crystal; case; theory; remark; ¹⁷O C_Q [MHz]
amorphous InGaZnO4 (cooled at 3 K/ps); "O atom (bonded to 1 In, 2 Ga and 1 Zn; 2.49 Å from the defect) at an O vacancy holding one H (charge -1; as H on metal; the missing O was bonded to 3 Ga; nearest metals Ga at 1.9 Å, Ga at 2.4 Å, Ga at 2.5 Å, Ga at 2.7 Å and Zn at 3.4 Å)"; HSE06 on r²SCAN geometries; "such values missed their lab check; a learned potential made the glass; it may ionize in a larger cell; metals trap two of the electrons, and in HSE06 such forms are almost never as stable as charge +1"; 3.55